{"compound": "amorphous InGaZnO4 cooled from the melt at 3 K/ps", "system": "O atom (neighbours Ga at 1.87 Å (which has 5 O), Zn at 1.91 Å (4 O), In at 2.05 Å (5 O); 2.52 Å from the defect) at interstitial H (charge 0; as H on metal; nearest metals Zn at 1.8 Å, Ga at 2.7 Å, Zn at 2.8 Å, Ga at 3.1 Å and Ga at 3.2 Å)", "method": "LAK on r2SCAN geometries", "remark": "a learned potential made the glass; this form is never the stable one in HSE06", "net s spin on the atom (in its PAW sphere) [electrons]": 0.003, "net p spin on the atom (in its PAW sphere) [electrons]": 0.056}